Computed values

rhombohedral BaSrBiSbO$_{6}$ [#146]; r2SCAN meta-GGA (remark: signs depend on the cell's orientation); electro-optic coefficient r$_{33}$ -3.15 pm/V; electro-optic coefficient r$_{41}$ -1.60 pm/V; electro-optic coefficient r$_{22}$ -1.58 pm/V; electro-optic coefficient r$_{51}$ 0.92 pm/V; electro-optic coefficient r$_{11}$ 0.77 pm/V; electro-optic coefficient r$_{13}$ -0.73 pm/V
orthorhombic C$_{6}$H$_{4}$Cu$_{2}$N$_{2}$S$_{2}$ [#40]; r2SCAN and r2SCAN+rVV10 (remark: signs depend on the cell's orientation); electro-optic coefficient r$_{13}$ -3.46 pm/V; electro-optic coefficient r$_{51}$ -2.90 pm/V; electro-optic coefficient r$_{33}$ -1.92 pm/V; electro-optic coefficient r$_{23}$ -0.40 pm/V; electro-optic coefficient r$_{42}$ -0.33 pm/V
hexagonal Ba$_{3}$Sb$_{2}$P [#189]; r2SCAN and r2SCAN+rVV10 (remark: signs depend on the cell's orientation); electro-optic coefficient r$_{11}$ 1.75 pm/V
triclinic ordered BaSe$_{1.5}$S$_{0.5}$ [#1]; r2SCAN and r2SCAN+rVV10 (remark: signs depend on the cell's orientation); electro-optic coefficient r$_{62}$ -0.18 pm/V; electro-optic coefficient r$_{33}$ 0.14 pm/V; electro-optic coefficient r$_{41}$ -0.13 pm/V; electro-optic coefficient r$_{52}$ 0.09 pm/V; electro-optic coefficient r$_{43}$ 0.08 pm/V; electro-optic coefficient r$_{32}$ 0.00 pm/V